First-principles data

| crystal | case | functional | remark | result |
|---|---|---|---|---|
| two-atom system of uncharged N and Xe in free space | lowest electronic state found, head-on collision, by centre-of-mass energy | scalar-relativistic ωB97M-V | not checked against measurements | classical turning point at 1000 eV 0.4602 Å; classical turning point at 3000 eV 0.294 Å |
| two-atom system of uncharged Zn and Sb in free space | lowest electronic state found, head-on collision, by centre-of-mass energy | scalar-relativistic CCSD(T) | not checked against measurements | classical turning point at 1 eV 2.203 Å; classical turning point at 3 eV 1.904 Å; classical turning point at 10 eV 1.641 Å; classical turning point at 30 eV 1.383 Å; classical turning point at 100 eV 1.111 Å; classical turning point at 300 eV 0.882 Å |
| two-atom system of uncharged Nb and Ir in free space | lowest electronic state found, head-on collision, by centre-of-mass energy | scalar-relativistic MP2 | not checked against measurements; lacks spin-orbit coupling, which matters here; far from CCSD(T), as second order isn't enough | classical turning point at 1 eV 1.609 Å; classical turning point at 3 eV 1.578 Å; classical turning point at 10 eV 1.499 Å |
| two-atom system of uncharged Ar and Mn in free space | lowest electronic state found, head-on collision, by centre-of-mass energy | scalar-relativistic PBE0 | not checked against measurements | classical turning point at 1 eV 2.304 Å; classical turning point at 3 eV 1.888 Å; classical turning point at 10 eV 1.537 Å; classical turning point at 30 eV 1.232 Å; classical turning point at 100 eV 0.922 Å; classical turning point at 300 eV 0.700 Å |
| two-atom system of uncharged O and Tc in free space | lowest electronic state found, head-on collision, by centre-of-mass energy | scalar-relativistic CCSD(T) | not checked against measurements | classical turning point at 1 eV 1.299 Å; classical turning point at 3 eV 1.257 Å; classical turning point at 10 eV 1.159 Å; classical turning point at 30 eV 1.014 Å; classical turning point at 100 eV 0.821 Å; classical turning point at 300 eV 0.642 Å |
| two-atom system of uncharged F and Na in free space | lowest electronic state found, head-on collision, by centre-of-mass energy | scalar-relativistic Hartree-Fock | not checked against measurements | classical turning point at 1000 eV 0.3063 Å; classical turning point at 3000 eV 0.1752 Å |
| two-atom system of uncharged Be and S in free space | lowest electronic state found, head-on collision, by centre-of-mass energy | scalar-relativistic MP2 | not checked against measurements | classical turning point at 1000 eV 0.2572 Å; classical turning point at 3000 eV 0.1374 Å |
| two-atom system of uncharged Na and Co in free space | lowest electronic state found, head-on collision, by centre-of-mass energy | scalar-relativistic MP2 | not checked against measurements | classical turning point at 1 eV 1.798 Å; classical turning point at 3 eV 1.610 Å; classical turning point at 10 eV 1.347 Å; classical turning point at 30 eV 1.098 Å; classical turning point at 100 eV 0.847 Å; classical turning point at 300 eV 0.617 Å |